We ran r²SCAN on FrSm(SeO4)2 in P-3 and found that its me* (∥ ab) is 0.57 m_e and its electron m* (∥ c) is 0.64 m_e. When C12H8F2N2 in P2_1/c, No. 14 is calculated with r²SCAN+rVV10, the effective mass of electrons along the crystallographic b axis is 2.3 m_e.